Calculated properties

compound  space group  system  functional  remark  result
5-coordinate surface site on α-AlF3(01-12)  -  ligand transfer F* + Zn(C2H5)2 → C2H5* + ZnF(C2H5), which hands C2H5 to a top Al atom (originally bonded to 5 F), surface unit cell of 1.92 nm²  RPBE//r²SCAN+rVV10  not checked against measurements  adsorption energy before reaction (negative if bound) 0.47 eV; reaction energy (from the separated reactants to the adsorbed products, before desorption) 1.06 eV; reaction energy (from the separated reactants to the separated products, in the surface's lowest form found) 1.65 eV
amorphous InZnO_x (In/Zn = 2/1)  -  O atom (bonded to 2 In and 1 Zn at 1.99 to 2.09 Å), defect-free quenched configuration #7  r²SCAN with semicore states  such values missed their lab check; a learned potential made the glass  quadrupole coupling C_Q of ¹⁷O -2.94 MHz
aqueous species Hf(C3H2O4)2(OH)2²⁻  -  octahedral, singlet, ligand bound by 4 carboxyl O; ligand, in any protonation state: malonate  B3LYP-D4/C-PCM with no outer waters  -  highest harmonic wavenumber 3850 cm-1
In-Ga-Zn oxide (amorphous, 4:1:1 metal atomic ratio)  -  O atom (bonded to 2 In and 1 Ga; 3.40 Å from the defect) at an O vacancy (charge +2; the missing O was bonded to 3 In; nearest metals In at 2.3 Å, In at 2.4 Å, In at 2.8 Å, In at 3.6 Å and In at 3.6 Å)  HSE06 on r²SCAN geometries  such values missed their lab check; a learned potential made the glass; includes a lasting rearrangement of the glass  quadrupole coupling C_Q of ¹⁷O 4.40 MHz
the reaction NiCp2(g) → Ni(s) + 5/3 C6H6(g)  -  -  rev-vdW-DF2  this method missed its lab check, putting depositions too far uphill  electronic reaction energy -2.31 eV; reaction free energy with each gas at 1 bar (200 °C) -2.57 eV; reaction free energy with each gas at 1 bar (300 °C) -2.63 eV; reaction free energy with each gas at 1 bar (400 °C) -2.69 eV
wurtzite AlN  -  Hf_{Al}-O_{N} complex, q = -2  DFT-r2SCAN  such values missed their lab check, which had only other elements  initial-state Al 2p binding-energy shift from the perfect crystal (one atom 2.0 Å from the defect's centre, the lower in value of 2 sorts there) -1.07 eV; initial-state Al 2p binding-energy shift from the perfect crystal (one atom 2.0 Å from the defect's centre, the higher in value of 2 sorts there) -0.94 eV; initial-state Al 2p binding-energy shift from the perfect crystal (one atom 2.5 Å from the defect's centre) -1.27 eV; initial-state Al 2p binding-energy shift from the perfect crystal (one atom 2.9 Å from the defect's centre) -0.76 eV; initial-state Al 2p binding-energy shift from the perfect crystal (mean over 2 atoms 3.1 Å from the defect's centre, the lower in value of 2 sorts there) -0.93 eV; initial-state Al 2p binding-energy shift from the perfect crystal (one atom 3.1 Å from the defect's centre, the higher in value of 2 sorts there) -0.70 eV
cubic BAs  -  Ti_{B} defect, net spin moment: 0 μB for charge +1, 1 μB for charge 0, metastable defect configuration for charge 0  DD-r²SCAN  it has rearranged away from the named sites; such barriers missed their lab check, and real ones can be far lower  Marcus capture barrier (hole capture at charge 0) 0.61 eV
beta-Ga2O3  C2/m  Pd on Ga's site, charge 0, spin 1/2, on the Ga site with 6 O at a mean 2.00 Å, about C1 symmetry, nucleus: O with 3 Ga at 1.88 to 2.13 Å and 1 Pd at 2.00 Å, 2.0 Å from the atom with the most spin  PBEsol on HSE06 geometries  -  isotropic ¹⁷O hyperfine coupling a -10.2 MHz; axial ¹⁷O hyperfine coupling b (A∥ = a + 2b) -2.92 MHz; net spin on the atom (in its Voronoi cell) 0.013 electrons
CH3Cl on the Al-terminated (100) surface of NiAl  -  -  RPBE//rev-vdW-DF2  the same calculation in rev-vdW-DF2 missed its lab check  adsorption energy (negative if bound) -0.01 eV; formation energy (against CH4(g), HCl(g) and H2(g)) 0.92 eV
Ni(cyclo[CCHCHCHCH]) adsorbed on Si-terminated NiSi2(111) precovered with 15.6 Ni per nm²  -  1.15 nm² surface supercell  RPBE//rev-vdW-DF2  the same calculation in rev-vdW-DF2 missed its lab check on clean surfaces  formation energy (against Ni(s), CH4(g) and H2(g)) 7.02 eV
Mg3CdTe4  P-43m  Rh on Cd's site, an ordered alloy, in the growth that favours it most, with chemical potentials relative to the elements of -0.04 eV for Rh and -0.26 eV for Cd  r²SCAN+rVV10 with HSE06 band edges  not checked against measurements  formation energy with Fermi level at valence band top (charge +2) 1.47 eV; formation energy with Fermi level at valence band top (charge +1) 1.57 eV; formation energy with Fermi level at valence band top (charge 0) 2.11 eV; formation energy with Fermi level at valence band top (charge -1) 4.03 eV; formation energy with Fermi level at valence band top (charge -2) 7.12 eV; formation energy with Fermi level in mid gap 2.11 eV
corundum (Al2O3)  -  Pt_{i} defect, charge +1, spin 1/2, about C1 symmetry, nucleus: O with 4 Al at 1.91 to 2.06 Å and 1 Pt at 2.23 Å, 2.23 Å from the atom with the most spin  PBEsol on HSE06 geometries  -  isotropic ¹⁷O hyperfine coupling a -62.6 MHz; axial ¹⁷O hyperfine coupling b (A∥ = a + 2b) -14.6 MHz; quadrupole coupling eQVzz/h of ¹⁷O 2.35 MHz; net spin on the atom (in its Voronoi cell) 0.093 electrons
gas-phase dissociation Y(iPr-fmd)3 → Y(iPr-fmd)2 + iPr-fmd  -  iPr-fmd: N,N'-diisopropylformamidinato  r²SCAN-D4//ωB97X-D3(BJ)  not checked against measurements  bond dissociation energy at 0 K 4.97 eV
fluorinated (111) surface of cubic bixbyite Y2O3, 3.1 F atoms/nm²  -  reaction Y(OCH3)3* → Y vacancy + Y(OCH3)3(g) at a top Y atom (originally bonded to 3 O and 3 F), surface unit cell of 1.94 nm²  rev-vdW-DF2//r²SCAN+rVV10  not checked against measurements  desorption energy of the etch product 8.00 eV
bare Al(111)  -  ordered monolayer of the carboxylic acid C9H18O2 (R-COOH → RCOO* + ½ H2, R = octyl), 4.15 molecules per nm², 2 per cell  BEEF-vdW on rev-vdW-DF2 geometries  not checked against measurements  work function of the uncoated surface 4.27 eV
substitutional N on an O site near the amorphous HfO2/amorphous InGa3Zn2O8 interface  -  distance to interface 1 = 1.5 Å, in a-InGa3Zn2O8, nearest neighbors 2 × Ga, 1 × Hf  DFT-r2SCAN  one site in one model; a nearby site is lower; a lower state of another sort isn't counted; includes a wider rearrangement of the stack; not converged with the cell's size; an unsure charge correction; the same calculation in HSE06 missed its lab check  effective correlation energy U (charge +2) -0.56 eV
bare monoclinic WO3(001)  -  reaction WF6 → WF5* + F* (dissociative adsorption), 1.08 nm² cell  transition-state theory on HSE06-D3(BJ)//r²SCAN+rVV10  r2SCAN+rVV10 missed its lab check on barriers  log10 of the rate of crossing the barrier in s⁻¹ (from the gas at 1 Torr, per free site, 100 °C) -1.9; log10 of the rate of crossing the barrier in s⁻¹ (from the gas at 1 Torr, per free site, 200 °C) -1.5; log10 of the rate of crossing the barrier in s⁻¹ (from the gas at 1 Torr, per free site, 300 °C) -1.2; log10 of the rate of crossing the barrier in s⁻¹ (from the gas at 1 Torr, per free site, 400 °C) -1.0; log10 of the rate constant of crossing the barrier in s⁻¹ (from the adsorbed state, 100 °C) 0.9; log10 of the rate constant of crossing the barrier in s⁻¹ (from the adsorbed state, 200 °C) 3.0
amorphous GaZnO_x (Ga/Zn = 5/1)  -  O atom (bonded to 2 Ga and 1 Zn; 3.10 Å from the defect) at an O vacancy with one H 3.9 Å away (charge -1; as H on metal; the missing O was bonded to 2 Ga and 2 Zn; the metals nearest to the vacant site are Ga at 1.4 Å, Ga at 1.7 Å, Ga at 2.1 Å, Ga at 3.0 Å and Ga at 3.6 Å)  DFT-r2SCAN  not checked against measurements; a learned potential made the glass; metals trap two of the electrons; without the cell's charged background, about 0.2 eV higher per unit of positive charge; with the core hole its sign may differ  initial-state O 1s binding-energy shift (relative to its element's mean in the defect-free film) 0.35 eV; initial-state O 1s binding-energy shift (relative to the same atom without the defect) -0.04 eV
monoclinic (P21/c) Hf0.25Zr0.75O2 with Ga on 6.25% of the cation sites and compensating vacancies on 1.56% of the O sites  -  stress-free, one quasi-random Zr23Hf7Ga2O63 cell  DFT-r2SCAN  not checked against measurements  mean optical permittivity 4.71
WSi2  I4/mmm  Fe on W's site, rich limits set by the pure elements or spontaneous vacancies, ignoring other compounds  RPBE on r²SCAN geometries  not checked against measurements; may not be converged with the cell's size  solution energy (W-rich, Fe from bulk Fe) 0.93 eV; solution energy (Si-rich, Fe from bulk Fe) 0.02 eV
SiH3Cl* → SiH2Cl* + H*, Ni/Si-terminated NiSi(111), 1.3 iPr-amd nm⁻² precoverage  -  1.54 nm² cell, iPr-amd: N,N'-diisopropylacetamidinate  r²SCAN+rVV10//rev-vdW-DF2  the same calculation in rev-vdW-DF2 missed its lab check on clean surfaces' barriers; getting through the layer probably has a higher barrier; no saddle, as the path falls straight to the products; the top lies below the separated reactants or products  energy of the proposed path's top above the separately adsorbed products 1.19 eV; energy of the proposed path's top relative to the gas-phase reactant -0.57 eV
hydrogen-passivated Si(111) surface with one H per outermost Si atom  -  surface Si atom (bonded to 3 Si, and to S of the adsorbate; 0.6 Å below the adsorbate-free surface's top heavy atom) beside adsorbed atomic S, surface concentration Γ = 0.87 nm⁻²  r²SCAN+rVV10  at best metastable, as a reacted form is lower; a bond of the surface opens  shortest bond length Si-Si 2.31 Å; longest bond length Si-Si 2.44 Å; bond length Si-S (to the adsorbate) 2.19 Å
β-Si3N4  -  C_{Si}-C_{Si} complex, net spin moment: 1 μB for charge +1, 0 μB for charge 0, metastable defect configuration for charge +1  r²SCAN + one-dimensional multiphonon theory with HSE06 coupling  the pair isn't bound at some charges; from an extrapolated curve; such values missed their lab check badly, and real capture can be far faster  direct multiphonon capture cross-section at 300 K (hole capture at charge 0) 1.8e-15 cm²
TiSi2  Fddd  free-standing 1.24 nm thick (010) film, with a the shortest axis and c the longest, 18 atomic layers, both faces Si-terminated and cut 0.72 Å above the next Ti layer, with 4.9 O atoms/nm² adsorbed in an ordered layer on the top face, 300 K, current along [10-1]  DFT-r2SCAN  not checked against measurements  ballistic conductance per width (Fermi level shifted by -0.2 eV) 6.94 G₀/nm; ballistic conductance per width (Fermi level shifted by -0.1 eV) 7.22 G₀/nm; ballistic conductance per width (Fermi level shifted by +0.1 eV) 6.14 G₀/nm; ballistic conductance per width (Fermi level shifted by +0.2 eV) 5.73 G₀/nm
wurtzite ZnO  -  Mn_{Zn} defect, charge state 0, total spin 5/2, approximate point group C3v  DD-PBE0 on HSE06 geometries  -  net spin on all the Mn atoms 4.62 electrons; net spin on all the O atoms 0.33 electrons; net spin on all the Zn atoms 0.05 electrons
Co  Fm-3m  unsupported 3-nm-thick nanosheet with (111) faces, made, 15-atomic-layer-thick film  RPBE on rescaled PBEsol geometries  not checked against measurements  excess energy over the bulk crystal (0 K) 0.083 eV/atom; excess energy per nominal surface area (0 K) 1.84 J/m²
GaMe3 adsorbed on zinc-blende ZnS(110), with one H2S for each top Zn, a third of them split into SH and H  -  coverage 0.82 per nm², intact  RPBE-D3//r²SCAN+rVV10  not checked against measurements  adsorption energy (negative if bound) -0.64 eV
Pd segregated at the Σ7 (321)[-111] symmetric tilt grain boundary in fcc Cu  -  1 solute atom per 0.96 nm²  DFT-PBEsol  the same calculation in r2SCAN missed its lab check  segregation energy from a substitutional site in bulk Cu (negative if bound) (most stable site) -0.30 eV
substitutional Hf on an Zn site near the amorphous HfO2/amorphous InGaZn4O7 interface  -  d = 2.1 Å from interface 1 into a-InGaZn4O7, local coordination 4 × O  DFT-HSE06  one site in one model  net spin moment (charge state +2) 0.00 μB; length of the Hf atom's shortest bond, to O (charge state +2) 2.034 Å; intrinsic atomic orbital (IAO) charge of the Hf atom (charge state +2) 1.50 e
Rh(cyclo-CCHCHCHCH)* → Rh* + cyclo-CCHCHCHCH* on Rh(100)  -  -  harmonic transition-state theory on rev-vdW-DF2  this method missed its lab check on barriers; an adsorbate's ring lies on the surface, and has nearly left its metal; the saddle has no imaginary mode on a rigid slab  log10 of the forward rate constant in s⁻¹ (200 °C) 6.7; log10 of the forward rate constant in s⁻¹ (300 °C) 7.7; log10 of the forward rate constant in s⁻¹ (400 °C) 8.5
rearranged form of bare monoclinic HfO2(001), then modified (added HCl: 5.7 per nm²)  -  recoil ejection of HfCl from the surface, 15.44 eV kick of the HfCl group as a whole away from the surface along its normal, attached through 5 Hf-O and 1 Hf-Cl bonds, Hf 2.21 Å below the topmost atom, 1.06 nm² cell at 0 K, one trajectory, fragment = kicked atoms with any co-departing ligands, minus dropped ones  r²SCAN molecular dynamics  may be off, as the trajectory didn't conserve energy well  magnetic moment within the departing fragment's atomic spheres (at 162.95 fs) 0.00 μB; magnetic moment within the departing fragment's atomic spheres (at 220.01 fs) 0.00 μB; magnetic moment within the departing fragment's atomic spheres (at 279.72 fs) 0.00 μB; magnetic moment within the departing fragment's atomic spheres (at 339.57 fs) 0.00 μB
an N vacancy near the interface of SiO2 on GaN(1-100)  -  1.7 Å into the GaN from interface 1, total charge +1, reaction: the N vacancy + H2 → 2 H on its cations  r²SCAN + transition-state theory with a kT/h prefactor  one path at one site in one model; may include a change elsewhere in the stack; not checked against measurements  log10 of the zero-point-corrected reverse rate per second (at 125 °C) -6.2; log10 of the zero-point-corrected reverse rate per second (at 400 °C) 1.8